Computed values

| Compound | System | Method | Remark | O 1s binding energy shift in the initial-state approximation, relative to the O mean in the pristine film [eV] | O 1s BE shift (initial state only, same atom, defective minus pristine) [eV] |
|---|---|---|---|---|---|
| amorphous InGaZnO4 of low density (4.75 g/cm³) | O atom (bonded to 2 Ga and 1 Zn; 3.13 Å from the defect) at an O vacancy (charge 0; the missing O was bonded to 2 In and 1 Ga; nearest metals Ga at 1.9 Å, In at 1.9 Å, In at 2.4 Å, Zn at 3.3 Å and Zn at 3.4 Å) | r2SCAN | not checked against measurements; a learned potential made the glass; the structure isn't a minimum in HSE06; with the core hole its sign may differ | 0.17 | -0.45 |
| amorphous InGaZnO_x (In/Ga/Zn molar ratio 5/1/3) | O atom (bonded to 4 In; 3.31 Å from the defect) at an O vacancy holding one H (charge -1; as H on metal; the missing O was bonded to 1 Ga and 2 Zn; nearest metals In at 1.6 Å, In at 1.8 Å, Zn at 1.9 Å, Zn at 3.5 Å and In at 3.6 Å) | r2SCAN | not checked against measurements; a learned potential made the glass; it may ionize in a larger cell; metals trap two of the electrons, and in HSE06 such forms are almost never as stable as charge +1; without the cell's charged background, about 0.2 eV higher per unit of positive charge; with the core hole its sign may differ | -0.17 | -0.07 |
| amorphous In2O3 | O atom (bonded to 3 In; 3.16 Å from the defect) at an O vacancy holding two H (charge +2; as one H on metal and a hydroxyl; the missing O was bonded to 4 In; nearest metals In at 2.0 Å, In at 2.1 Å, In at 2.7 Å, In at 2.8 Å and In at 3.8 Å) | r2SCAN | not checked against measurements; a learned potential made the glass; without the cell's charged background, about 0.2 eV higher per unit of positive charge; with the core hole its sign may differ | 0.41 | 0.34 |
| amorphous InGaZnO_x (In/Ga/Zn molar ratio 10/1/1) | O atom (bonded to 3 In; 2.68 Å from the defect) at interstitial H (charge -1; as H on metal; nearest metals In at 1.8 Å, In at 1.8 Å, In at 3.2 Å, In at 3.3 Å and In at 3.5 Å) | r2SCAN | not checked against measurements; a learned potential made the glass; usually not the lowest form at this charge; includes a lasting rearrangement of the glass; without the cell's charged background, about 0.2 eV higher per unit of positive charge; with the core hole its sign may differ | -0.25 | -0.03 |
| amorphous oxide of In and Ga in the atomic ratio 1:1 | O atom (bonded to 1 In and 2 Ga; 2.93 Å from the defect) at interstitial H (charge -1; as a hydroxyl; nearest metals Ga at 2.6 Å, In at 2.6 Å, In at 2.6 Å, In at 2.7 Å and In at 3.2 Å) | r2SCAN | not checked against measurements; a learned potential made the glass; it may ionize in a larger cell; metals trap two of the electrons, and in HSE06 such forms are almost never as stable as charge +1; without the cell's charged background, about 0.2 eV higher per unit of positive charge; with the core hole its sign may differ | 0.26 | -0.07 |
| amorphous In-Ga-Zn oxide (In:Ga:Zn = 2:1:1) | O atom (bonded to 3 In and 1 Ga; 2.76 Å from the defect) at interstitial H (charge +1; as a hydroxyl; nearest metals Zn at 2.3 Å, In at 2.6 Å, In at 2.7 Å, In at 2.9 Å and In at 2.9 Å) | r2SCAN | not checked against measurements; a learned potential made the glass; without the cell's charged background, about 0.2 eV higher per unit of positive charge; with the core hole its sign may differ | 0.34 | -0.01 |
| amorphous InGaZnO_x (In/Ga/Zn molar ratio 4/2/3) | O atom (bonded to 1 In, 1 Ga and 2 Zn; 3.32 Å from the defect) at an O vacancy (charge +2; the missing O was bonded to 2 In and 1 Zn; nearest metals Zn at 2.0 Å, In at 2.4 Å, In at 2.6 Å, In at 3.1 Å and Zn at 3.1 Å) | r2SCAN | not checked against measurements; a learned potential made the glass; without the cell's charged background, about 0.2 eV higher per unit of positive charge; with the core hole its sign may differ | -0.20 | -0.26 |
| amorphous In-Ga-Zn oxide (In:Ga:Zn = 2:2:1) | O atom (bonded to 3 In and 1 Zn; 3.46 Å from the defect) at interstitial H (charge -1; as H on metal; nearest metals In at 1.8 Å, Ga at 1.9 Å, Zn at 3.3 Å, In at 3.4 Å and In at 3.4 Å) | r2SCAN | not checked against measurements; a learned potential made the glass; usually not the lowest form at this charge; includes a lasting rearrangement of the glass; without the cell's charged background, about 0.2 eV higher per unit of positive charge; with the core hole its sign may differ | 0.22 | 0.16 |